Computed values

Ba4 Zn3 (space group R-3m), neutral Ba-site vacancy (7-fold site), Zn-rich limit, 28-atom supercell by MACE-MPA-0 (machine-learned potential) -> formation energy 1.2 eV
Al2 Cu4 Ti1 Zn1 (space group P4/mmm), neutral Al-site vacancy (next to 8 Cu and 4 Ti), 32 atoms per supercell, pure elements as reference by hybrid DFT (HSE06) (remark: doubtful: it includes the strain energy of another functional's geometry) -> formation energy 2.7 eV
Ir8 Sr3 Y1 (space group Cm), neutral Ir-site vacancy (site 3 of 4), 36 atoms per supercell, pure elements as reference by PET-MAD-S 1.6 (machine-learned potential) -> formation energy 1.7 eV
Al3 Ti2 Zn3 (space group Pmmm), neutral Zn-site vacancy (next to 6 Al, 4 Ti and 2 Zn), 32 atoms per supercell, pure elements as reference by optB88-vdW (remark: doubtful: it includes the strain energy of another functional's geometry) -> formation energy 1.8 eV
MnGa2S2Se2 (space group P1), neutral S interstitial, 35-atom cell, from the pure elements by r2SCAN+rVV10 (remark: doubtful: it includes the strain energy of another functional's geometry) -> formation energy 1.3 eV
Cu6 La1 Si2 (space group P4/mmm), neutral Cu-site vacancy (8-fold site), 36 atoms per supercell, pure elements as reference by hybrid DFT (HSE06) (remark: doubtful: it includes the strain energy of another functional's geometry) -> formation energy 0.7 eV
Al3 In2 Pd1 Y3 (space group P31m), neutral antisite Pd on the Y sublattice, 27 atoms per supercell, pure elements as reference by PET-OMat-S (machine-learned potential) -> formation energy 1.6 eV
Cl6 K1 Ni1 Rh1 (space group P312), neutral native Ni interstitial, 27 atoms per supercell, pure elements as reference by DFT (r2SCAN) (remark: doubtful: it includes the strain energy of another functional's geometry) -> formation energy 2.2 eV
Cs2 Mg1 Pb1 (space group Cmcm), neutral Cs-site vacancy, 32 atoms per supercell, pure elements as reference by PET-OMat-S (machine-learned potential) -> formation energy 0.6 eV
NaBaHgBi (space group F-43m), neutral Na vacancy, 32-atom cell, from the pure elements by DFT-PBEsol -> formation energy 1.7 eV
Ge1 Hf1 O8 Sn2 (space group P-4m2), neutral O-site vacancy (next to 1 Hf and 2 Sn), 24 atoms per supercell, pure elements as reference by MACE-MPA-0 (machine-learned potential) -> formation energy 3.9 eV
O4 V1 Zr1 (space group P2/c), neutral Zr-site vacancy, 24 atoms per supercell, pure elements as reference by DFT-PBEsol -> formation energy 7.1 eV